Compound; Space group; System; Method; Remark; Theoretical band gap [eV]
ordered Ge0.5Si0.5O2; No. 4; biaxially strained by +3% in the (001) plane, cell otherwise fixed; PBEsol; -; 4.19
As5 Ga6 P1; No. 8; -; revPBE; -; 0.46
GeSi2O6; C2; +2.4% uniaxial strain along [001]; HSE06@PBE; -; 6.64
magnesium manganese sulfide (MgMn4S6); No. 148; -; WC; -; 0.00
bismuth lutetium oxide (BiLuO3); No. 156; -; GW (G₀W₀@PBE); doubtful; 2.45
ordered Mg0.5Zn0.5Te; No. 8; -; HSE06@PBE; -; 2.56
ordered HgS0.75Se0.25; No. 156; -; r²SCAN; -; 0.00
Li4CaB2O6; Pnnm; +3% biaxial strain in the (100) plane; HSE06@PBE; -; 6.20